DFT results

A Na–vacancy defect pair (Na_Cd–V_Te) in zinc-blende CdTe (charge -1, atom: Te with 3 Cd at 2.80 Å and 1 Na at 3.04 Å, 3.0 Å from the defect) was studied in HSE06 ΔSCF on r2SCAN geometries (remark: such values missed their lab check, which had only other elements), where its Te 3d core-level shift relative to the perfect crystal equals -0.66 eV.
A Te–vacancy defect pair (Te_P–V_P) in zinc-blende GaP (charge 0, atom: Te with 4 Ga at 2.63 to 2.99 Å, part of the defect) was studied in HSE06 ΔSCF on r2SCAN geometries (remark: such values missed their lab check, which had only other elements; one k-point can split like atoms by about 0.3 eV), where its Te 3d XPS chemical shift vs. Te on the P site (q = +1) equals -0.50 eV.